Within r2SCAN + spin-orbit coupling, tetragonal FeRhPdPt intermetallic [I-4m2] is found to have a Fe orbital magnetic moment (spin quantization axis along c) of 0.067 μ_B, a Rh orbital magnetic moment (spin quantization axis along c) of 0.076 μ_B, a Pd orbital magnetic moment (spin quantization axis along c) of 0.004 μ_B, a Pt orbital magnetic moment (spin quantization axis along c) of 0.135 μ_B, an orbital moment of Fe for a-axis magnetisation of 0.081 μ_B and an orbital moment of Rh for a-axis magnetisation of 0.066 μ_B.